r²SCAN predicts that an O atom (bonded to 3 In and 1 Ga; 3.62 Å from the defect) at interstitial H (charge +1; as a hydroxyl; nearest metals Ga at 2.4 Å, In at 2.6 Å, In at 2.7 Å, In at 2.8 Å and In at 3.1 Å) in amorphous In-Ga-Zn oxide (In:Ga:Zn = 2:1:3) (remark: not checked against measurements; a learned potential made the glass; without the cell's charged background, about 0.2 eV higher per unit of positive charge; with the core hole its sign may differ) has a ΔE_B(O 1s, initial state) with respect to the pristine-film O average of 0.60 eV and a change in the atom's initial-state O 1s binding energy on introducing the defect of 0.12 eV.